[r²SCAN] low-density a-InGaZnO4 model with ρ = 5.24 g·cm⁻³, Ga atom (bonded to 4 O; 3.50 Å from the defect) at an O vacancy (charge +2; the missing O was bonded to 1 In and 2 Ga; nearest metals Ga at 1.9 Å, Ga at 2.2 Å, In at 2.7 Å, Ga at 3.2 Å and Zn at 3.5 Å) (remark: not checked against measurements; a learned potential made the glass; without the cell's charged background, about 0.2 eV higher per unit of positive charge; with the core hole its sign may differ): initial-state Ga 1s core-level shift (CLS) from the mean Ga binding energy in the defect-free film = 0.54 eV, initial-state Ga 1s core-level shift (CLS) from the same atom's binding energy in the pristine structure = 0.62 eV